DD-PBE0 on HSE06 geometries gives the Zn_Ga-V_As complex in GaAs (charge -1, spin 1/2, about Cs symmetry, nucleus: As with 4 Ga at 2.44 to 2.52 Å, 5.96 Å from the atom with the most spin, mean of 2 alike) (remark: this charge is never the stable one) a quadrupole coupling eQVzz/h of ⁷⁵As of 26.9 MHz and a net spin on the atom (in its Voronoi cell) of 0.025 electrons.